First-principles data

When monoclinic BaCuNaO2 [C2/c] is calculated with DFT (PBE), the θ_D^el is 205.9 K.
We ran hybrid DFT (HSE06) on the (11-20) surface of LiNbO2 [P63/mmc] (4.3 Å film) and found that its E_vac − E_VBM is 3.23 eV.
We ran DFT (LDA) on the (010) surface of monoclinic ZrO2 [P21/c] (10.5 Å film) and found that its conduction band minimum below the vacuum level is 1.89 eV. When ZrO2 (phase not stated) is measured, the electron affinity is 2.5 eV.
When a sheet of tetradymite-type Bi2SeTe2 [R-3m] (3 layers) is calculated with PBE+D3, the cleavage energy is 0.34 J m-2.